First-principles data

- RuGdC in P-6m2: DFT-r2SCAN largest local moment 7.21 μ_B, magnetic polarization J 1.84 T, absolute DOS spin polarization at EF 17 %, energy of the lowest non-ferromagnetic order relative to the ferromagnetic state 26 meV per magnetic atom
- Al₅Ga₂Zn₂V₃ in I4/mmm: DFT-r2SCAN (remark: the magnetic order is undecided) largest local moment 0.97 μ_B, magnetic polarization J 0.14 T, absolute DOS spin polarization at EF 88 %, energy of the lowest non-ferromagnetic order relative to the ferromagnetic state 4 meV per magnetic atom
- ThBa₂N₂ in P-3m1: r²SCAN+rVV10 (remark: the magnetic order is undecided) largest local moment 0.26 μ_B, magnetic polarization J 0.01 T, absolute DOS spin polarization at EF 23 %, energy of the lowest non-ferromagnetic order relative to the ferromagnetic state 1.5 meV per magnetic atom
- Gd₃O₄I in I-4m2: DFT-r2SCAN (remark: the magnetic order is undecided) largest local moment 6.89 μ_B, magnetic polarization J 0.51 T, energy of the lowest non-ferromagnetic order relative to the ferromagnetic state -4 meV per magnetic atom
- Gd2GeI2 in P-3m1: r²SCAN+rVV10 largest local moment 7.06 μ_B, magnetic polarization J 0.00 T, energy of the lowest non-ferromagnetic order relative to the ferromagnetic state -14 meV per magnetic atom
- chalcopyrite FeCuS₂: r²SCAN+rVV10 largest local moment 3.34 μ_B, magnetic polarization J 0.00 T, energy of the lowest non-ferromagnetic order relative to the ferromagnetic state -400 meV per magnetic atom; vs lab value: ordered moment = 3.9 μB (chalcopyrite, for Fe)
- Ba2CaBiO6 in R-3: DFT-r2SCAN largest local moment 0.16 μ_B, magnetic polarization J 0.07 T, absolute DOS spin polarization at EF 100 %, energy of the lowest non-ferromagnetic order relative to the ferromagnetic state 10.3 meV per magnetic atom
- ZrSc₂ThSb₂ in P222₁: r²SCAN+rVV10 (remark: the magnetic order is undecided) largest local moment 0.55 μ_B, magnetic polarization J 0.00 T, absolute DOS spin polarization at EF 0.0 %, energy of the lowest non-ferromagnetic order relative to the ferromagnetic state -2.5 meV per magnetic atom
- C15b Ni₅Hf: DFT-r2SCAN largest local moment 0.64 μ_B, magnetic polarization J 0.24 T, absolute DOS spin polarization at EF 59 %, energy of the lowest non-ferromagnetic order relative to the ferromagnetic state 51 meV per magnetic atom
- Mg₂Tm in P4/nmm: DFT-r2SCAN (remark: 4f moments left out; the magnetic order is undecided) largest local moment 0.20 μ_B, magnetic polarization J 0.06 T, absolute DOS spin polarization at EF 28 %, energy of the lowest non-ferromagnetic order relative to the ferromagnetic state 4 meV per magnetic atom
- AlEuF₅ in C2/m: DFT-r2SCAN (remark: the magnetic order is undecided) largest local moment 6.82 μ_B, magnetic polarization J 0.96 T, energy of the lowest non-ferromagnetic order relative to the ferromagnetic state 0.0 meV per magnetic atom
- MoNiAs in Pnma: DFT-r2SCAN largest local moment 0.61 μ_B, magnetic polarization J 0.24 T, absolute DOS spin polarization at EF 8 %, energy of the lowest non-ferromagnetic order relative to the ferromagnetic state 5 meV per magnetic atom
- GdRb₅O₄ in P2₁/m: DFT-r2SCAN (remark: the magnetic order is undecided) largest local moment 6.81 μ_B, magnetic polarization J 0.35 T, energy of the lowest non-ferromagnetic order relative to the ferromagnetic state 0.0 meV per magnetic atom
- MoMnP in Pnma: DFT-r2SCAN largest local moment 2.31 μ_B, magnetic polarization J 0.00 T, absolute DOS spin polarization at EF 0.0 %, energy of the lowest non-ferromagnetic order relative to the ferromagnetic state -78.1 meV per magnetic atom
- ZrTmSb in I4/mmm: DFT-r2SCAN (remark: 4f moments left out; the magnetic order is undecided) largest local moment 0.04 μ_B, magnetic polarization J 0.03 T, absolute DOS spin polarization at EF 13 %, energy of the lowest non-ferromagnetic order relative to the ferromagnetic state 0.0 meV per magnetic atom
- PuNiSi3 in I4mm: DFT-r2SCAN largest local moment 4.92 μ_B, magnetic polarization J 0.78 T
- AlCr₃B₄ in Pmmm: DFT-r2SCAN (remark: the magnetic order is undecided) largest local moment 1.53 μ_B, magnetic polarization J 0.00 T, absolute DOS spin polarization at EF 0.0 %, energy of the lowest non-ferromagnetic order relative to the ferromagnetic state -0.9 meV per magnetic atom
- FeCoAs2 in P21/m: DFT-r2SCAN largest local moment 1.79 μ_B, magnetic polarization J 0.00 T, absolute DOS spin polarization at EF 0.0 %, energy of the lowest non-ferromagnetic order relative to the ferromagnetic state -68 meV per magnetic atom
- Co3BeSi2 in P-3m1: DFT-PBE largest local moment 0.49 μ_B, magnetic polarization J 0.26 T, absolute DOS spin polarization at EF 67 %, energy of the lowest non-ferromagnetic order relative to the ferromagnetic state 22 meV per magnetic atom
- Al₃MgU in Cmmm: DFT-r2SCAN largest local moment 2.38 μ_B, magnetic polarization J 0.00 T, absolute DOS spin polarization at EF 0.0 %, energy of the lowest non-ferromagnetic order relative to the ferromagnetic state -101.5 meV per magnetic atom
- CuPtCo₂ in P4/nmm: DFT-r2SCAN (remark: the magnetic order is undecided) largest local moment 2.13 μ_B, magnetic polarization J 1.01 T, absolute DOS spin polarization at EF 55 %, energy of the lowest non-ferromagnetic order relative to the ferromagnetic state 2 meV per magnetic atom
- AlGdBa₂O₅ in P2₁/m: DFT-r2SCAN largest local moment 6.81 μ_B, magnetic polarization J 0.00 T, energy of the lowest non-ferromagnetic order relative to the ferromagnetic state -1 meV per magnetic atom
- TlNi₂Tb₅ in I4/mcm: DFT-r2SCAN (remark: 4f moments left out; the magnetic order is undecided) largest local moment 0.02 μ_B, magnetic polarization J 0.02 T, absolute DOS spin polarization at EF 4 %, energy of the lowest non-ferromagnetic order relative to the ferromagnetic state 3 meV per magnetic atom
- NiCoSi in P-62m: DFT-r2SCAN largest local moment 1.16 μ_B, magnetic polarization J 0.12 T, absolute DOS spin polarization at EF 21 %, energy of the lowest non-ferromagnetic order relative to the ferromagnetic state -36.9 meV per magnetic atom
- Co₂ThP₂ in I4/mmm: DFT-r2SCAN largest local moment 1.03 μ_B, magnetic polarization J 0.00 T, absolute DOS spin polarization at EF 0.0 %, energy of the lowest non-ferromagnetic order relative to the ferromagnetic state -13 meV per magnetic atom
- rutile NiF₂: DFT-r2SCAN largest local moment 1.71 μ_B, magnetic polarization J 0.00 T, energy of the lowest non-ferromagnetic order relative to the ferromagnetic state -31 meV per magnetic atom; vs lab value: ordered moment = 2 μB (tetragonal, for Ni, 23 K)
- ReRh2Pt in P4mm: DFT-r2SCAN (remark: the magnetic order is undecided) largest local moment 0.43 μ_B, magnetic polarization J 0.11 T, absolute DOS spin polarization at EF 15 %, energy of the lowest non-ferromagnetic order relative to the ferromagnetic state 1 meV per magnetic atom
- Heusler AlMnNi₂: DFT-r2SCAN largest local moment 3.63 μ_B, magnetic polarization J 1.16 T, absolute DOS spin polarization at EF 56 %, energy of the lowest non-ferromagnetic order relative to the ferromagnetic state 48 meV per magnetic atom
- GaNiY₃ in C2/m: DFT-r2SCAN largest local moment 0.16 μ_B, magnetic polarization J 0.09 T, absolute DOS spin polarization at EF 24 %, energy of the lowest non-ferromagnetic order relative to the ferromagnetic state 28 meV per magnetic atom
- BaSrFe2O6 in P4/mmm: DFT-r2SCAN (remark: the magnetic order is undecided) largest local moment 3.23 μ_B, magnetic polarization J 0.79 T, absolute DOS spin polarization at EF 54 %, energy of the lowest non-ferromagnetic order relative to the ferromagnetic state 3 meV per magnetic atom
- OsPaSi₃ in I4mm: DFT-r2SCAN largest local moment 0.51 μ_B, magnetic polarization J 0.00 T, absolute DOS spin polarization at EF 0.0 %, energy of the lowest non-ferromagnetic order relative to the ferromagnetic state -12 meV per magnetic atom
- EuSiF₆ in R-3m: DFT-r2SCAN (remark: the magnetic order is undecided) largest local moment 6.87 μ_B, magnetic polarization J 0.87 T, energy of the lowest non-ferromagnetic order relative to the ferromagnetic state 0.0 meV per magnetic atom